tetragonal LaRhGe3(100) (I4mm), film 8.8 angstroms in thickness by r2SCAN → mean NN distance 2.582 Å, height difference between the highest and lowest nuclei in the film 6.882 Å, shortest interatomic contact 2.361 Å
orthorhombic ordered TiSe0.5S0.5(100) (Imm2), film 4.9 angstroms in thickness by PBEsol → mean NN distance 2.453 Å, height difference between the highest and lowest nuclei in the film 4.082 Å, shortest interatomic contact 2.404 Å
RuNiSi4 (P4/mmm), (101) surface, 6.4 Å film by PBE → mean NN distance 2.331 Å, height difference between the highest and lowest nuclei in the film 4.521 Å, shortest interatomic contact 2.274 Å
FeNi (P-6m2), (11-20) surface, 6.3 Å film by PBE → mean NN distance 2.442 Å, height difference between the highest and lowest nuclei in the film 4.963 Å, shortest interatomic contact 2.431 Å
L12 Pd3Fe(111), film 4.4 angstroms in thickness by PBEsol → mean NN distance 2.559 Å, height difference between the highest and lowest nuclei in the film 2.240 Å, shortest interatomic contact 2.559 Å
IrO2 (Pa-3), (110) surface, 5.2 Å film by PBEsol (remark: doubtful: the cells may differ in a second way, such as a distortion that only some of them made, so their differences needn't come from the stated change) → mean NN distance 1.918 Å, height difference between the highest and lowest nuclei in the film 4.703 Å, shortest interatomic contact 1.844 Å
hexagonal WRh3(0001) (P63/mmc), film 6.5 angstroms in thickness by PBEsol → mean NN distance 2.616 Å, height difference between the highest and lowest nuclei in the film 4.283 Å, shortest interatomic contact 2.598 Å
VSi2, (0001) film, about 8 Å thick, with Nb for the outermost V by PBEsol → mean NN distance 2.498 Å, vertical distance between the top and bottom atoms 6.461 Å, nearest-neighbor distance between a substituted site and the rest of the film 2.541 Å